Computed values

We ran r2SCAN + SOC on free carriers (electrons) in LiCa4B3N6 (Im-3m) and found that its absolute Seebeck coefficient S(T = 900 K) at doping level N = 1e+18 cm⁻³ is -528 uV/K, its absolute Seebeck coefficient S(T = 900 K) at doping level N = 1e+19 cm⁻³ is -332 uV/K and its absolute Seebeck coefficient S(T = 900 K) at doping level N = 1e+20 cm⁻³ is -152 uV/K.
When electrons in AgBiCr4O14 (I4) is calculated with r2SCAN + SOC (remark: The electrons are so heavy that they may hop rather than move in bands, which the calculation assumes), the absolute Seebeck coefficient S(T = 900 K) at doping level N = 1e+18 cm⁻³ is -848 uV/K, the absolute Seebeck coefficient S(T = 900 K) at doping level N = 1e+19 cm⁻³ is -650 uV/K, the absolute Seebeck coefficient S(T = 900 K) at doping level N = 1e+20 cm⁻³ is -452 uV/K and the absolute Seebeck coefficient S(T = 900 K) at doping level N = 1e+21 cm⁻³ is -255 uV/K.
When free carriers (electrons) in TlAgV2O6 (C2/c) is calculated with r2SCAN + SOC (remark: The electrons are so heavy that they may hop rather than move in bands, which the calculation assumes), the absolute Seebeck coefficient S(T = 900 K) at doping level N = 1e+18 cm⁻³ is -857 uV/K, the absolute Seebeck coefficient S(T = 900 K) at doping level N = 1e+19 cm⁻³ is -659 uV/K, the absolute Seebeck coefficient S(T = 900 K) at doping level N = 1e+20 cm⁻³ is -461 uV/K and the absolute Seebeck coefficient S(T = 900 K) at doping level N = 1e+21 cm⁻³ is -262 uV/K.
We ran r2SCAN + SOC on holes in ZrTi2Ni2Pd2As4 (Pm) (remark: The undoped crystal's own electrons and holes change the coefficient by 10 μV/K or more up to 10²⁰ per cm³ at 300 K, up to 10²¹ at 600 K and up to 10²¹ at 900 K, and the second set's often at heavier doping and lower temperature too. Those values, of which some even have their sign reversed, hang on the overlap, and on giving electrons and holes the same relaxation time. r2SCAN can close a real gap) and found that its absolute Seebeck coefficient S(T = 900 K) at doping level N = 1e+18 cm⁻³ is -1 uV/K, its absolute Seebeck coefficient S(T = 900 K) at doping level N = 1e+19 cm⁻³ is 0 uV/K, its absolute Seebeck coefficient S(T = 900 K) at doping level N = 1e+20 cm⁻³ is 4 uV/K and its absolute Seebeck coefficient S(T = 900 K) at doping level N = 1e+21 cm⁻³ is 33 uV/K.
When free carriers (electrons) in RbZnBP2O8 (P-1) is calculated with r2SCAN + SOC, the absolute Seebeck coefficient S(T = 900 K) at doping level N = 1e+18 cm⁻³ is -563 uV/K, the absolute Seebeck coefficient S(T = 900 K) at doping level N = 1e+19 cm⁻³ is -366 uV/K and the absolute Seebeck coefficient S(T = 900 K) at doping level N = 1e+20 cm⁻³ is -180 uV/K.
When free carriers (electrons) in Rb2Pb(SeO4)2 (R-3m) is calculated with HSE06 + SOC, the absolute Seebeck coefficient S(T = 900 K) at doping level N = 1e+18 cm⁻³ is -672 uV/K, the absolute Seebeck coefficient S(T = 900 K) at doping level N = 1e+19 cm⁻³ is -475 uV/K, the absolute Seebeck coefficient S(T = 900 K) at doping level N = 1e+20 cm⁻³ is -281 uV/K and the absolute Seebeck coefficient S(T = 900 K) at doping level N = 1e+21 cm⁻³ is -113 uV/K.
We ran HSE06 + SOC on free carriers (electrons) in Y6PdBr10 (P-1) and found that its absolute Seebeck coefficient S(T = 900 K) at doping level N = 1e+18 cm⁻³ is -338 uV/K, its absolute Seebeck coefficient S(T = 900 K) at doping level N = 1e+19 cm⁻³ is -446 uV/K, its absolute Seebeck coefficient S(T = 900 K) at doping level N = 1e+20 cm⁻³ is -284 uV/K and its absolute Seebeck coefficient S(T = 900 K) at doping level N = 1e+21 cm⁻³ is -103 uV/K.
We ran HSE06 + SOC on free carriers (electrons) in ZnAu2(CN)8·8H2O (P-1) and found that its absolute Seebeck coefficient S(T = 900 K) at doping level N = 1e+18 cm⁻³ is -732 uV/K, its absolute Seebeck coefficient S(T = 900 K) at doping level N = 1e+19 cm⁻³ is -534 uV/K, its absolute Seebeck coefficient S(T = 900 K) at doping level N = 1e+20 cm⁻³ is -335 uV/K and its absolute Seebeck coefficient S(T = 900 K) at doping level N = 1e+21 cm⁻³ is -130 uV/K.
We ran HSE06 + SOC on holes in the valence band of Y3Ag3SnS8 (R-3m) and found that its absolute Seebeck coefficient S(T = 900 K) at doping level N = 1e+18 cm⁻³ is 642 uV/K, its absolute Seebeck coefficient S(T = 900 K) at doping level N = 1e+19 cm⁻³ is 508 uV/K, its absolute Seebeck coefficient S(T = 900 K) at doping level N = 1e+20 cm⁻³ is 311 uV/K and its absolute Seebeck coefficient S(T = 900 K) at doping level N = 1e+21 cm⁻³ is 126 uV/K.
When electrons in GaAl4P5 (Imm2) is calculated with HSE06 + SOC, the absolute Seebeck coefficient S(T = 900 K) at doping level N = 1e+18 cm⁻³ is -610 uV/K, the absolute Seebeck coefficient S(T = 900 K) at doping level N = 1e+19 cm⁻³ is -413 uV/K, the absolute Seebeck coefficient S(T = 900 K) at doping level N = 1e+20 cm⁻³ is -224 uV/K and the absolute Seebeck coefficient S(T = 900 K) at doping level N = 1e+21 cm⁻³ is -85 uV/K.
We ran r2SCAN + SOC on free carriers (electrons) in rubidium metaarsenite (Pbcm) and found that its absolute Seebeck coefficient S(T = 900 K) at doping level N = 1e+18 cm⁻³ is -831 uV/K, its absolute Seebeck coefficient S(T = 900 K) at doping level N = 1e+19 cm⁻³ is -633 uV/K, its absolute Seebeck coefficient S(T = 900 K) at doping level N = 1e+20 cm⁻³ is -434 uV/K and its absolute Seebeck coefficient S(T = 900 K) at doping level N = 1e+21 cm⁻³ is -237 uV/K.
When free carriers (electrons) in KCuS (Pnma) is calculated with r2SCAN + SOC, the absolute Seebeck coefficient S(T = 900 K) at doping level N = 1e+18 cm⁻³ is -606 uV/K, the absolute Seebeck coefficient S(T = 900 K) at doping level N = 1e+19 cm⁻³ is -408 uV/K, the absolute Seebeck coefficient S(T = 900 K) at doping level N = 1e+20 cm⁻³ is -221 uV/K and the absolute Seebeck coefficient S(T = 900 K) at doping level N = 1e+21 cm⁻³ is -90 uV/K.